First-principles data

With HSE06, we obtain for Sn3As4 (P-43m) a theoretical smallest direct band-gap energy E_g,dir of 1.20 eV, a theoretical band gap in the presence of spin-orbit coupling of 1.07 eV and a theoretical lowest direct energy gap with spin–orbit effects of 1.11 eV. With r2SCAN, we obtain for MnFe3S4 (P-43m) a theoretical smallest direct band-gap energy E_g,dir of 0.47 eV. Calculations on C16H10Cl2N2O4 (P21/c) with HSE06 yield a theoretical smallest direct band-gap energy E_g,dir of 1.85 eV and a theoretical band gap in the presence of spin-orbit coupling of 1.81 eV. Calculations on Ba(H2PO4)2 (Pccn) with HSE06 yield a theoretical smallest direct band-gap energy E_g,dir of 7.57 eV and a theoretical band gap in the presence of spin-orbit coupling of 7.57 eV. Calculations on Na6MnS4 (P63mc) with HSE06 yield a theoretical smallest direct band-gap energy E_g,dir of 3.01 eV. Calculations on TlZrS2F (P21/m) with HSE06 yield a theoretical smallest direct band-gap energy E_g,dir of 1.90 eV, a theoretical band gap in the presence of spin-orbit coupling of 1.88 eV and a theoretical lowest direct energy gap with spin–orbit effects of 1.88 eV. Calculations on TlIr(PO4)2 (C2/m) with HSE06 yield a theoretical smallest direct band-gap energy E_g,dir of 1.27 eV. Calculations on RbLiThCl6 (P-31c) with HSE06 yield a theoretical smallest direct band-gap energy E_g,dir of 6.73 eV, a theoretical band gap in the presence of spin-orbit coupling of 6.63 eV and a theoretical lowest direct energy gap with spin–orbit effects of 6.65 eV.